Calculated properties

formula; case; theory; remark; activation energy of the vacancy hop relative to Ru's own (barrier difference less binding) [eV]
V on Ru's site in amorphous Ru50Zr50; mean over sites; PBEsol on r²SCAN geometries; "the same calculation in r2SCAN missed its lab check; a learned potential made the glass; some hops end in hardly any well; some hops differ from the host atom's; sites were chosen for an easy hop of the host's atom"; 0.61
Pt on Ru's site in amorphous Ru80P20; mean over sites; PBEsol on r²SCAN geometries; "the same calculation in r2SCAN missed its lab check; a learned potential made the glass; sites were chosen for an easy hop of the host's atom"; -0.24